Simulation summary

crystal & symmetry & method & integrated solar absorptance A$_{sol}$ of an optically flat surface [%] & −ε$_1$/ε$_2$ at 250 nm & 250 nm reflectivity [%] & visible light transmission (VLT) at 10 nm film thickness [%] & polarization contrast in reflectance at 250 nm [points] \\
\hline
Pb$_2$In$_2$IrBa & Pmma & DFT (r2SCAN) & 46 & 0.68 & 57 & 19 & 3 \\